AlPd3Ni4 in #69
functional: SevenNet-l3i5 (machine-learned potential)
volume: 13 Å³ per atom

Pb6SnTe7 in R-3, Cl substituting for Te (next to 5 Pb and 1 Sn), 1 in 14
functional: DFT (PBEsol)
remark: doubtful
substitution energy: -0.7 eV